Calculated properties

A (110)-oriented surface of BTaO4 (space group #141) (6.6 Å film) was studied in DFT (PBE) (remark: doubtful: it includes the strain energy of another functional's geometry), where its γ_surf equals 1.42 J m⁻².
A (001)-oriented surface of TiGeSi (space group #15) (6.5 Å film) was studied in PET-OMAD-S (machine-learned potential), where its γ_surf equals 1.83 J m⁻².